Calculated properties

Task: estimate the PBEsol result for CGeSi2 (Cm) (+1.2% equibiaxial strain in (010)).
Answer: density of states within about 0.4 eV of the Fermi level 0.214 states/eV per atom and mean in-plane stress, positive in tension 1.913 GPa

Task: estimate the PBEsol result for Ge4SeSTe2 (P2/m).
Answer: mean distance from the Ge site to its 6 nearest neighbours 2.842 Å

Task: estimate the PBE+D3(BJ) result for Ga3InS2Se2 (P3m1) (pressurized to 6 GPa).
Answer: volume 21.3 Å³/atom

Q: What does TPSS give for Mg2Co3Ni3C2 (Pmmm)?
A: The density of states within about 0.2 eV of the Fermi level is 0.532 states/eV per atom.

Q: What does PBEsol give for Hf3O8Si (Immm) (-0.75% equibiaxial strain in (100))?
A: The hole mass (harmonic mean over directions) is 1.679 m_e, the energy relative to the unstrained cell is 1.809 meV/atom and the mean in-plane stress, positive in tension is -3.148 GPa.

Task: estimate the r²SCAN result for Pt2Si3V (Pmc21) (-2.4% equibiaxial strain in (001)).
Answer: density of states within about 0.4 eV of the Fermi level 0.305 states/eV per atom, energy relative to the unstrained cell 20.61 meV/atom and mean in-plane stress, positive in tension -9.938 GPa

Task: estimate the CHGNet 0.3.0 (machine-learned potential) result for iridium monosilicide (IrSi) (P213) (+1% [001] uniaxial strain, lateral dimensions fixed).
Answer: energy relative to the unstrained cell 0.673 meV/atom and uniaxial stress, positive in tension 1.639 GPa

Q: What does LDA give for SSeSn (Cm) (biaxially strained by +2% in the (001) plane, cell otherwise fixed)?
A: The mean electron effective mass is 0.38 m_e.

Task: estimate the PBEsol result for As4CaMgZn4 (P2/m) (shear strain of +0.75% between the [100] and [010] directions).
Answer: lowest optical phonon at the zone centre (negative if imaginary) 59.60 cm⁻¹

Task: estimate the PBE0 result for zinc blende cadmium sulphide.
Answer: calculated smallest direct gap 2.518 eV
Experimentally, CdS (F-43m) has a band gap of 2.42 eV (sphalerite, 298 K).

Q: What does PBEsol give for PdPtV6 (Pm-3) (-1.5% equibiaxial strain in (001))?
A: The volume is 13.2 Å³/atom.

Task: estimate the BLYP result for Cl6LiRbSr2 (P4/mmm) (pressurized to 3 GPa).
Answer: mean electron effective mass 0.58 m_e

Task: estimate the PBE result for Ba4Hf3O10S2Zr (P4mm).
Answer: mean electron effective mass 0.58 m_e

Q: What does rSCAN give for O2Sc2Te (I4/mmm) (uniaxially strained by +1% along [001])?
A: The calculated band gap is 0.31 eV.

Task: estimate the PBEsol result for Ag2Ni3O8Sb (R-3m).
Answer: density of states within about 0.4 eV of the Fermi level 0.451 states/eV per atom, spin polarisation near the Fermi level 68.54 % and largest spin moment on one atom 0.770 μB

Q: What does r²SCAN give for C5Hf4W (R-3m)?
A: The volume is 11.9 Å³/atom.